The initial uptake of HfCl4 after the inhibitor aniline (100 Pa; a layer with a one-molecule gap in each cell wherever it stays) on wurtzite CoO(0001) with 5.7 bridging OH per nm² (a model of cobalt's native oxide) versus amorphous SiO2 with 4.1 OH per nm² (at 10 Pa precursor) was studied in transition-state theory on r2SCAN+rVV10 (no better than guessing on published processes) (remark: this method missed its lab check on sticking probabilities; first steps on ideal surfaces, not a film's selectivity; one patch of a glass that a learned potential made; the slab has a lower form; this approach missed its lab check on selectivity; uptake on oxidised Co may be too high), where its orders of magnitude in uptake-rate ratio, oxidized Co over SiO2, at 150 °C equals 0.0 and its orders of magnitude in uptake-rate ratio, oxidized Co over SiO2, at 250 °C equals 0.0.